First-principles data

Ca1 Cd2 P2 (space group P-3m1), at 3 GPa by DFT-PBEsol → softest optical mode frequency at q = 0 (negative if unstable) 83.30 1/cm
Al2 As3 Ga1 (space group I-4m2), [001] axis strained uniaxially by +2% by PBEsol+D3(BJ) → softest optical mode frequency at q = 0 (negative if unstable) 74.89 1/cm
GeSn2N4 (space group I-42d) by DFT-PBE → softest optical mode frequency at q = 0 (negative if unstable) 84.14 1/cm
MgZnB4C4 (space group P2/m) by SevenNet-0 (machine-learned potential) → softest optical mode frequency at q = 0 (negative if unstable) 37.51 1/cm
1T-hafnium(IV) sulfide (space group P-3m1) by r²SCAN+rVV10 → softest optical mode frequency at q = 0 (negative if unstable) 159.2 1/cm
Na4 O3 Pb1 (space group Cc) by MACE-MPA-0 (machine-learned potential) → softest optical mode frequency at q = 0 (negative if unstable) 53.78 1/cm
Sr3Zr2HfO9 (space group P4/mmm) by SevenNet-l3i5 (machine-learned potential) → softest optical mode frequency at q = 0 (negative if unstable) -71.66 1/cm
ordered Sc0.6In0.2Al0.2N (space group Cm) by SevenNet-l3i5+D3(BJ) (machine-learned potential) → softest optical mode frequency at q = 0 (negative if unstable) 131.1 1/cm